Simulation summary

Within GGA-PBEsol, the band of the Al-O stretch of OH bonded to Al and Hf (mixed with the bend of OH bonded to Al and Hf; one mode per cell) at the reacting site after the step O-H* + AlMe3 → O-AlMe2* + CH4 on hydroxylated m-HfO$_{2}$($\bar{1}$11) surface (OH coverage: 2.3 nm⁻² terminal, 2.3 nm⁻² bridging) (1.3 nm² cell) (remark: not checked against measurements; the product may have lower forms) is found to have an infrared intensity (per cell, field normal to the surface) of 7.5 km/mol. O vacancy with added H near the amorphous ZrO$_{2}$/amorphous Al$_{2}$O$_{3}$ interface (1.9 Å into the amorphous Al2O3 from interface 1) was studied in r²SCAN (remark: one site in one model; the passivant doesn't stay bonded at the defect; this method missed its lab check), where its O-H bond length (charge state +3) equals 1.009 Å, its harmonic O-H stretch wavenumber (charge state +3) equals 2897 cm-1, its anharmonic O-H stretch wavenumber (charge state +3) equals 2492 cm-1, its harmonic O-D stretch wavenumber (charge state +3) equals 2109 cm-1 and its anharmonic O-D stretch wavenumber (charge state +3) equals 1899 cm-1. An Y$_{Al}$-v$_{Al}$ pair in alpha-Al$_{2}$O$_{3}$ (in its lowest form at each charge) was studied in HSE (remark: not checked against measurements), where its lowest principal value of the elastic dipole (positive if it expands the crystal) (charge -3, Fermi level at the valence band top) equals 21.7 eV, its middle principal value of the elastic dipole (positive if it expands the crystal) (charge -3, Fermi level at the valence band top) equals 33.1 eV and its highest principal value of the elastic dipole (positive if it expands the crystal) (charge -3, Fermi level at the valence band top) equals 43.7 eV. TaSi$_{2}$ (space group P6$_{2}$22) (C40 structure, in tension along [10-10], other stresses relaxed) was studied in GGA-PBEsol (remark: not checked against measurements), where its engineering tensile strain at the peak stress equals 16.3 %. Lithium diffusion by exchange with a vacancy in TaN (space group P$\bar{6}$m2) (on Ta's site, paired with a vacancy of Ta) was studied in optB86b-vdW on r2SCAN geometries (remark: the same calculation in r2SCAN missed its lab check; a structure wasn't relaxed in its final electronic state), where its activation energy of diffusion at a fixed vacancy concentration equals 2.15 eV. B$_{N}$ in GaN (charge -1, 1 unpaired electron, no free-carrier scattering, 1e20 defects/cm³, averaged over directions) was studied in r2SCAN + T-matrix and Boltzmann transport (remark: this method missed its lab check on dopants that give free carriers; the defect's scattering is probably a little low; leaves out scattering by the defect's spin or reorientation; the change in the bonds probably reaches beyond the atoms calculated), where its reduction of the lattice thermal conductivity at 300 K equals 58 % and its added thermal resistivity at 300 K equals 5.6 m K/kW. Within PBEsol on r2SCAN geometries, iridium impurity atoms dissolved in WC (space group P$\bar{6}$m2) (rich limits set by the pure elements or spontaneous vacancies, ignoring other compounds) (remark: not checked against measurements) is found to have an equilibrium activation energy of diffusion as an interstitial, from its most stable site (W-rich) of 10.37 eV and an equilibrium activation energy of diffusion as an interstitial, from its most stable site (C-rich) of 10.86 eV. An O atom (bonded to 3 Zn; 3.63 Å from the defect) at an O vacancy (charge +2; the missing O was bonded to 2 Ga and 1 Zn; nearest metals Ga at 1.6 Å, Ga at 2.0 Å, Zn at 2.4 Å, Ga at 3.3 Å and Zn at 3.3 Å) in amorphous In-Ga-Zn oxide (In:Ga:Zn = 1:3:6) was studied in r²SCAN (remark: such values missed their lab check; a learned potential made the glass; includes a lasting rearrangement of the glass), where its quadrupole coupling C_Q of ¹⁷O equals 3.69 MHz and its field-gradient asymmetry η equals 0.49.